First-principles data

formula; case; functional; remark; result
gaseous Co(C2H4)2⁻; anion of: bis(ethylene)cobalt; ωB97M-V//ωB97X-D3(BJ); -; ground state multiplicity M 3
gaseous PtOCl2(CO); -; ωB97M-V//ωB97X-D3(BJ); -; multiplicity of the most stable spin state 3
gaseous Ru(dmae)2⁺; cation of: bis(2-dimethylaminoethoxo)ruthenium; ωB97M-V//ωB97X-D3(BJ); a ground state's spin is unsure; ground state multiplicity M 2
gaseous Rh(C5Me5)(cod); cod: 1,5-cyclooctadiene; ωB97M-V//PBE0-D3(BJ); -; electronic ground-state spin multiplicity 1
gaseous Ge(triaz)2; triaz: 1,3-diisopropyltriazenido; ωB97M-V//PBE0-D3(BJ); -; electronic ground-state spin multiplicity 1
gaseous Cu(PF3)⁻; anion of: (trifluorophosphine)copper; ωB97M-V//ωB97X-D3(BJ); -; ground state multiplicity M 1
gaseous PF2; -; ωB97M-V//PBE0-D3(BJ); -; electronic ground-state spin multiplicity 2
gaseous Co(NH2)2⁺; cation of: diamidocobalt; ωB97M-V//ωB97X-D3(BJ); -; ground state multiplicity M 5
gaseous La(iPrCp); name: (isopropylcyclopentadienyl)lanthanum; ωB97M-V//ωB97X-D3(BJ); "a ground state's spin is unsure; spin-contaminated"; ground state multiplicity M 1
gaseous InO⁻; anion of: indium monoxide; ωB97M-V//ωB97X-D3(BJ); -; ground state multiplicity M 1
gaseous WO(NH2)⁺; cation of: amidooxotungsten; ωB97M-V//ωB97X-D3(BJ); a ground state's spin is unsure; ground state multiplicity M 3
gaseous RhCl3; name: rhodium trichloride; ωB97M-V//ωB97X-D3(BJ); a ground state's spin is unsure; ground state multiplicity M 1
gaseous MoCl(CO)5⁺; cation of: pentacarbonylchloromolybdenum; ωB97M-V//ωB97X-D3(BJ); -; ground state multiplicity M 3
gaseous WOCl2; name: dichlorooxotungsten; ωB97M-V//ωB97X-D3(BJ); a ground state's spin is unsure; ground state multiplicity M 3
gaseous Hf(EtCp)(NMe2)2⁺; rearranged, cation of: bis(dimethylamido)(ethylcyclopentadienyl)hafnium; ωB97M-V//ωB97X-D3(BJ); -; ground state multiplicity M 1
gaseous WH5; -; ωB97M-V//PBE0-D3(BJ); -; electronic ground-state spin multiplicity 2